Calculations on Ca₂CrVO₆ (space group C2/m) (on the lattice of Ca2CrTaO6) with DFT (PBEsol) yield a calculated band gap of 0.00 eV.

With optB88-vdW, we obtain for PbSiC₂ (space group Pmm2) (remark: doubtful: it includes the strain energy of another functional's geometry) a formation energy per atom of 0.86 eV atom⁻¹.

With HSEsol, we obtain for bismuthinite (Bi₂S₃) (space group Pnma) a calculated smallest direct gap of 1.955 eV. Experiment gives Bi2S3 (Pnma) a smallest direct gap of 1.7 eV (electrodeposited film).

With DFT (PBEsol), we obtain for CoNi₄Cu₃ (space group P2/m) (+2% biaxial strain in the (001) plane) a mean atomic volume of 11.0 Å³ per atom.

Calculations on Ni3Al (space group Cmmm) with DFT (LDA) yield a formation energy per atom of -0.40 eV atom⁻¹. Experiment gives Ni3Al (Cu3Au type, Pm-3m) a formation enthalpy of -37.6 kcal/mol.

With WC, we obtain for Nb2CrAg (space group P4/mmm) (remark: doubtful: it includes the strain energy of another functional's geometry) a formation energy per atom of 0.22 eV atom⁻¹.

With DFT (r2SCAN), we obtain for CuNiV₂O₇ (space group C2) a largest local spin magnetic moment μ_spin of 1.660 μ_B.

With HISS, we obtain for SrMnGe (space group P4/nmm) a magnetization M of 1.37 Bohr magnetons per atom.

With DFT (r2SCAN), we obtain for HfWO₅ (space group Pm) (-1% biaxial strain in the (001) plane) a distance from Hf to its farthest first-shell neighbor of 2.209 Å and an ε_⊥ (normal to the (001) plane) of 0.641 %.

Calculations on Pu₄BiAs₃ (space group Pm-3m) with v2-sregTM yield a magnetization M of 2.49 Bohr magnetons per atom.

Calculations on Cs₄HfO₄ (space group C2/m) with DFT (r2SCAN) yield a mean atomic volume of 25.8 Å³ per atom.

With hybrid DFT (HSE06), we obtain for MgYRh₂Ga₂ (space group P-3m1) a calculated band gap of 0.00 eV.

With DFT (LDA), we obtain for MgFePd₆ (space group P4/mmm) (+2% biaxial strain in the (001) plane) a DOS near E_F (about ±0.2 eV) of 0.904 states/eV per atom, a spin polarization around the Fermi energy of -6.80 %, a largest local spin magnetic moment μ_spin of 3.067 μ_B, a magnetocrystalline anisotropy energy (positive for an easy axis) of -0.019 meV atom⁻¹, a K_u of -0.204 MJ/m³ and an orbital moment m_orb of the most strongly magnetic element of 0.083 μ_B.

Calculations on ScCoZn (space group Imma) (-1% biaxial strain in the (100) plane) with DFT (PBEsol) yield a DOS near E_F (about ±0.2 eV) of 0.730 states/eV per atom, a total energy per atom referenced to zero strain of 2.038 meV atom⁻¹ and an average of the two in-plane principal stresses (tension taken as positive) of -2.228 GPa.

With DFT (r2SCAN), we obtain for Nb₂PdS₄ (space group C2/m) a softest optical mode frequency at q = 0 (negative if unstable) of 67.88 cm-1.

With PBEsol+DMFT, we obtain for Fe14AlSi (space group Cmmm) a calculated band gap of 0.00 eV.